Simulation summary

HSE06@PBE gives ordered Hf<sub>0.25</sub>Zr<sub>0.75</sub>O<sub>2</sub> in C222 (-1.5% biaxial strain in the (100) plane) a theoretical band gap of 5.94 eV.
revPBE predicts that Cr<sub>3</sub>Si in Fm-3m (remark: doubtful) has a theoretical band gap of 0.00 eV. In the lab, Cr3Si (A15, Pm-3n) shows a band gap of 0 eV (metallic, no gap).
HSE06@PBE gives CdAl<sub>2</sub>S<sub>4</sub> in I-4 (at 4 GPa) a theoretical band gap of 4.21 eV. When CdAl2S4 (tetragonal, I-4) at ambient pressure is measured, the band gap is 4.2 eV (approximate).
r2SCAN gives γ-Co<sub>2</sub>SiO<sub>4</sub> a theoretical band gap of 0.00 eV.